DFT results

According to r2SCAN+rVV10, Ag2CdSiSe4 (I-42m) has an electron density of states mass of 0.12 m_e, an effective density of conduction states at 300 K of 1.1e+18 per cm³, a distance to the next conduction band of 1.71 eV, a hole mass of 0.93 m_e, a hole density of states mass of 2.5 m_e and an effective density of valence states at 300 K of 1e+20 per cm³.

At the r2SCAN+rVV10 level, FrKS (P4/nmm) shows an electron density of states mass of 0.27 m_e, an effective density of conduction states at 300 K of 3.6e+18 per cm³, a distance to the next conduction band of 0.49 eV, a hole mass of 2.3 m_e, a hole density of states mass of 4.2 m_e and an effective density of valence states at 300 K of 2.2e+20 per cm³.

At the r2SCAN+rVV10 level, HgBeTe2 (I-42d) shows an electron density of states mass of 1.0 m_e, an effective density of conduction states at 300 K of 2.7e+19 per cm³, a distance to the next conduction band of 0.00 eV, a hole mass of 0.50 m_e, a hole density of states mass of 0.72 m_e and an effective density of valence states at 300 K of 1.5e+19 per cm³.

At the r²SCAN level, Pb2NpTeO8 (P21/c) shows an electron density of states mass of 9.2 m_e, an effective density of conduction states at 300 K of 7e+20 per cm³, a distance to the next conduction band of its spin of 0.00 eV, a distance to the conduction bottom of the other spin of 0.15 eV, a hole density of states mass of 31 m_e and an effective density of valence states at 300 K of 4.2e+21 per cm³.

At the r2SCAN+U level, SrMgNiF6 (P-31c) shows an electron density of states mass of 26 m_e, an effective density of conduction states at 300 K of 3.4e+21 per cm³, a distance to the next conduction band of its spin of 0.00 eV, a distance to the conduction bottom of the other spin of 0.55 eV, a hole density of states mass of 30 m_e and an effective density of valence states at 300 K of 4.1e+21 per cm³.

According to r2SCAN+rVV10, C17H19IrOS (P-1) has an electron density of states mass of 12 m_e, an effective density of conduction states at 300 K of 1e+21 per cm³, a distance to the next conduction band of 0.04 eV, a hole mass of 17 m_e, a hole density of states mass of 8.1 m_e and an effective density of valence states at 300 K of 5.8e+20 per cm³.

According to r2SCAN+rVV10, K2Na3GaBr6 (C2/m) has an electron density of states mass of 2.5 m_e, an effective density of conduction states at 300 K of 1e+20 per cm³, a distance to the next conduction band of 0.31 eV, a hole mass of 1.6 m_e, a hole density of states mass of 2.4 m_e and an effective density of valence states at 300 K of 9.4e+19 per cm³.

At the r2SCAN+U level, Mn2Ti3O8 (C2/m) shows an electron density of states mass of 3.8 m_e, an effective density of conduction states at 300 K of 1.9e+20 per cm³, a distance to the next conduction band of its spin of 0.00 eV, a hole mass of 4.7 m_e, a hole density of states mass of 4.9 m_e and an effective density of valence states at 300 K of 2.7e+20 per cm³.

According to r²SCAN, rutile HfO2 (P42/mnm) has an electron density of states mass of 0.86 m_e, an effective density of conduction states at 300 K of 2e+19 per cm³, a distance to the next conduction band of 0.12 eV, a hole mass of 2.1 m_e, a hole density of states mass of 2.1 m_e and an effective density of valence states at 300 K of 7.4e+19 per cm³.

According to r2SCAN+rVV10, K2LaAcS4 (P2/m) has an electron density of states mass of 0.97 m_e, an effective density of conduction states at 300 K of 2.4e+19 per cm³, a distance to the next conduction band of 0.04 eV, a hole mass of 2.5 m_e, a hole density of states mass of 3.9 m_e and an effective density of valence states at 300 K of 1.9e+20 per cm³.

At the r²SCAN level, Li5PuO5 (C2/m) shows an electron density of states mass of 23 m_e, an effective density of conduction states at 300 K of 2.8e+21 per cm³, a distance to the next conduction band of its spin of 0.51 eV, a hole mass of 18 m_e, a hole density of states mass of 11 m_e and an effective density of valence states at 300 K of 8.7e+20 per cm³.

According to r2SCAN+rVV10, Li2SrCaSb2 (P-3m1) has an electron density of states mass of 1.2 m_e, an effective density of conduction states at 300 K of 3.3e+19 per cm³, a distance to the next conduction band of 0.98 eV, a hole mass of 0.24 m_e, a hole density of states mass of 0.33 m_e and an effective density of valence states at 300 K of 4.7e+18 per cm³.

At the r2SCAN+rVV10 level, W2MoTe2Se4 (P3m1) shows an electron density of states mass of 1.6 m_e, an effective density of conduction states at 300 K of 4.9e+19 per cm³, a distance to the next conduction band of 0.26 eV, a hole mass of 0.88 m_e, a hole density of states mass of 1.7 m_e and an effective density of valence states at 300 K of 5.6e+19 per cm³.

According to r²SCAN, TiNiIrAl (F-43m) has an electron density of states mass of 3.8 m_e, an effective density of conduction states at 300 K of 1.9e+20 per cm³, a distance to the next conduction band of its spin of 0.25 eV, a hole mass of 0.59 m_e, a hole density of states mass of 3.1 m_e and an effective density of valence states at 300 K of 1.4e+20 per cm³.

According to r²SCAN, Ba4Ga6O12S (I-43m) has an electron density of states mass of 0.42 m_e, an effective density of conduction states at 300 K of 6.8e+18 per cm³, a distance to the next conduction band of 1.94 eV, a hole mass of 40 m_e, a hole density of states mass of 34 m_e and an effective density of valence states at 300 K of 4.9e+21 per cm³.

At the r2SCAN+rVV10 level, Ba2PtSe (R-3m) shows an electron density of states mass of 0.81 m_e, an effective density of conduction states at 300 K of 1.8e+19 per cm³, a distance to the next conduction band of 1.08 eV, a hole mass of 0.64 m_e, a hole density of states mass of 0.70 m_e and an effective density of valence states at 300 K of 1.5e+19 per cm³.